r2SCAN gives a neutral lithium interstitial defect (Li_i) in Na2CaZn2O4 [C2/m] (27 atoms per supercell, pure elements as reference) an E_form of 0.4 eV.

PBEsol predicts that Pt2CuS4 [P2/m] has a calculated E_gap (HOMO-LUMO) of 0.092 eV.

r2SCAN predicts that MgCdSn2O6 [R3] has an E_form of -2.0 eV per atom.

r2SCAN gives NiAuSn8Sb10 [Cmmm] a volume per atom of 27 Å3/atom.

optB88-vdW gives the (10-10) ScAl2 surface [P63/mmc] (13.8-Å-thick slab) a calculated E_gap of 0.0 eV. Experimentally, bulk ScAl2 (C15 (Cu2Mg type), Fd-3m) has a band gap of 0 eV (a metal, no gap).

MACE-MPA-0 (machine-learned potential) predicts that a neutral Sn-on-Zn antisite in SnZnSe2 [Pmmn] (32-atom cell, from the pure elements) has an E_form of 1.1 eV.

HSEsol gives the (100) Cd4ZnS5 surface [Imm2] (8.1-Å-thick slab) a VBM depth below vacuum of 6.7 eV.

PBEsol predicts that the neutral sulfur vacancy (VS) (next to 3 In and 1 Sn) in MnSnIn4S8 [R3m] (28 atoms per supercell) (remark: not the ground state) has a density of electronic states g(E) within roughly 0.4 eV on either side of the Fermi level of 0.276 states/eV per atom, a spin polarization around the Fermi energy of -26.48 %, a total spin moment ms of the cell of 4.742 μ_B and a maximum local spin moment of 3.577 μ_B.

HSE06 gives indium substituting for titanium (InTi) in geikielite (MgTiO3) (1 of 8 replaced) a calculated largest energy gap near the Fermi level of 4.566 eV, a calculated E_gap (HOMO-LUMO) of 0.000 eV, a total spin moment ms of the cell of 1 μ_B and a maximum local spin moment of 0.207 μ_B. In the lab, undoped MgTiO3 (geikielite, R-3) shows a band gap of 3.7 eV.

PBEsol predicts that La substituting for Y in BaYSe2F [P4/mmm] (1 in 8) has an energy of substitution of 0.5 eV.

r2SCAN predicts that Cs2ThBr6 [Fm-3m] has an E_form of -2.2 eV per atom.

r2SCAN predicts that the (010) In2PSb surface [Cm] (4.4-Å-thick slab) has a VBM depth below vacuum of 5.3 eV.